First-principles data

At the transition-state theory on rev-vdW-DF2//r2SCAN+rVV10 level, the reaction Cl* + H* → HCl(g) (recombinative desorption) with one atom from each of two neighbouring top atoms that aren't dimerised (SiH-Cl and GeH-H) on hydrogen-passivated (2×1) reconstruction of the silicon (001) surface, outside the reaction site (in-plane supercell area 2.36 nm²) (remark: r2SCAN+rVV10 missed its lab check on barriers; a lower path may exist) shows a log10 of the rate constant of crossing the barrier in s⁻¹ (400 °C) of -0.2, a log10 of the rate constant of crossing the barrier in s⁻¹ (600 °C) of 2.8, a log10 of the rate constant of crossing the barrier in s⁻¹ (800 °C) of 4.7 and a log10 of the rate constant of crossing the barrier in s⁻¹ (1000 °C) of 6.1.
At the DFT-r2SCAN level, an O atom (bonded to 2 In and 2 Zn; 3.13 Å from the defect) at an O vacancy holding one H (charge -1; as H on metal; the missing O was bonded to 3 In and 1 Zn; nearest metals Zn at 1.9 Å, In at 2.2 Å, In at 2.6 Å, In at 3.1 Å and Zn at 3.7 Å) in In-Ga-Zn oxide (amorphous, 1:1:2 metal atomic ratio) (remark: not checked against measurements; a learned potential made the glass; metals trap two of the electrons, and in HSE06 such forms are almost never as stable as charge +1; includes a lasting rearrangement of the glass; without the cell's charged background, about 0.2 eV higher per unit of positive charge; with the core hole its sign may differ) shows an initial-state O 1s binding-energy shift (relative to its element's mean in the defect-free film) of -0.06 eV and an initial-state O 1s binding-energy shift (relative to the same atom without the defect) of -0.03 eV.
According to scalar-relativistic r2SCAN, an isolated K⁰–Mn⁰ atom pair (lowest-energy electronic solution found, classical scattering integral over the repulsive part of the pair potential, energy as ECM) (remark: not checked against measurements) has a momentum-transfer cross section (at 100 eV) of 3.17 Å², a momentum-transfer cross section (at 300 eV) of 1.83 Å², a momentum-transfer cross section (at 1000 eV) of 0.960 Å² and a momentum-transfer cross section (at 3000 eV) of 0.453 Å².
At the HSE06 ΔSCF on r2SCAN geometries level, an O atom (neighbours Ga at 1.82 Å (which has 5 O), Zn at 1.89 Å (4 O), Zn at 1.99 Å (3 O); 2.48 Å from the defect) at an O vacancy (charge 0; the missing O was bonded to 2 Ga and 2 Zn; nearest metals Zn at 1.6 Å, Ga at 1.6 Å, Zn at 2.2 Å, Ga at 2.3 Å and Ga at 3.2 Å) in amorphous gallium zinc oxide with an atomic Ga:Zn ratio of 5:1 (remark: not checked against measurements; a learned potential made the glass) shows a core-level O 1s binding-energy shift (relative to its element's mean in the defect-free film) of -1.43 eV.
At the PBEsol on r2SCAN geometries level, a Ni-on-Al substitution (Ni_Al) in copper dialuminide (CuAl₂) (I4/mcm, no. 140) (Δμi ≤ 0 and vacancy E_f ≥ 0 as the only bounds on the rich limits, no limits from other compounds) (remark: not checked against measurements) shows a solution energy (Cu-rich, Ni from bulk Ni) of 0.04 eV and a solution energy (Al-rich, Ni from bulk Ni) of 0.30 eV.
According to scalar-relativistic Hartree-Fock, an isolated Fe⁰–Ta⁰ atom pair (lowest state found, impact parameter b = 0, vs. Ecm) (remark: not checked against measurements; lacks spin-orbit coupling, which matters here) has a distance of closest approach (at 10 eV) of 1.602 Å, a distance of closest approach (at 30 eV) of 1.307 Å and a distance of closest approach (at 100 eV) of 1.048 Å.
At the r2SCAN+SOC level, L12 TaRh₃ (remark: not checked against measurements) shows a ballistic conductance per area (across the (001) plane) of 0.756 ×10¹⁵ S/m², a ballistic conductance per area (across the (110) plane) of 0.727 ×10¹⁵ S/m², a ballistic conductance per area (across the (111) plane) of 0.741 ×10¹⁵ S/m² and a ballistic conductance per area (mean over all planes) of 0.741 ×10¹⁵ S/m².
At the ωB97M-V//ωB97X-D3(BJ) level, gaseous SnCl3(OEt) (name: trichloro(ethoxo)tin) (remark: the ion is at best metastable) shows a change in the cation's energy on relaxing from the neutral's geometry of -0.78 eV.
According to r2SCAN ΔSCF on r2SCAN+rVV10 geometries, a surface Zr atom (bonded to 7 O, and to O of the adsorbate; 1.9 Å below the adsorbate-free surface's top heavy atom) beside reacted H2O2 (split into HO2 (on Zr) and H (on O)) on hydroxylated (1̄11) surface of monoclinic ZrO₂ with 4.5 bridging OH groups per nm² (coverage 0.75 × 10¹⁴ cm⁻²) (remark: its lab check passed, but had no case like this; its calibration, in a metal, may not carry over; other products may be lower; less sure for a transition metal in a compound) has a core-level Zr 3d5/2 binding energy (from the vacuum level of the adsorbate-free surface, calibrated to one measured line) of 186.34 eV.
At the transition-state theory on r2SCAN+rVV10 level, the reaction [C2H3O2]* + MoO2Cl2 → Cl* + [C2H3O2]MoO2Cl* at a full inhibitor layer of acetic acid (bound by AcOH → C2H3O2* + ½ H2; 7.4 per nm²), less one molecule per cell, on bare (110) face of tungsten (at a gas pressure of 10 Pa, in a 1.48 nm² simulation cell) (remark: not checked against measurements; from a constrained structure, not a true saddle; the product can fall back, so it assumes a further step that takes 1 s; with estimated vibrations) shows a log10 of the net rate per site in s⁻¹, ignoring competing reactions (250 °C) of -12.2, a log10 of the net rate per site in s⁻¹, ignoring competing reactions (400 °C) of -12.2 and a log10 of the net rate per site in s⁻¹, ignoring competing reactions (550 °C) of -12.5.
At the ωB97M-V//ωB97X-D3(BJ) level, dissociative electron capture by gaseous TaF₅(NH₃) to give TaF₄(NH₃) + F⁻ (remark: not checked against measurements) shows a thermochemical threshold energy at 0 K of 2.96 eV.
At the PBEsol on rescaled r2SCAN geometries level, a freestanding 1.17 nm thick membrane with (101̄0) surface orientation, made of ruthenium (Ru) (P6₃/mmc, no. 194) (10 atomic layers thick, outermost Ru layer on each side 0.78 Å from the subsurface layer before relaxation) (remark: this method missed its lab check on elements' work functions) shows a work function of 4.91 eV.